| Formula | Symmetry | Method | Remark | Total magnetic moment per atom [μB/atom] |
|---|---|---|---|---|
| HfBeGe | P-6m2, hexagonal | PBEsol | - | 0.0 |
| V6B14O25NI | R3, rhombohedral | r2SCAN+U | the magnetic order is undecided | 0.4 |
| Co4Ga2O9 | P-3c1, trigonal | r2SCAN | - | 0.0 |
| Hg2Ta2O7 pyrochlore | - | r2SCANh | - | 0.0 |
| Rh4Si5Se3 | P1, triclinic | r2SCAN+rVV10 | - | 0.0 |
| SnTe3O8 | Ia-3, cubic | HSEsol | - | 0.0 |
| PbSn2PoTe2 | Pnma, orthorhombic | r2SCAN+rVV10 | - | 0.0 |
| SnWO4 | P213 | r2SCANh | - | 0.0 |